- trigonal YInSnBr₆ (space group No. 149): PBEsol hole mass (harmonic mean over directions) 1.317 m_e, shear modulus (Hill average) 4.48 GPa, Young's modulus (Hill average) 12.25 GPa, elastic constant C11 27.85 GPa, elastic constant C12 19.59 GPa
- Au6Sn3Bi (space group Cmc21), (100) surface, 9.3 Å film: HSE06 (remark: doubtful: it includes the strain energy of another functional's geometry) surface energy 0.39 J/m²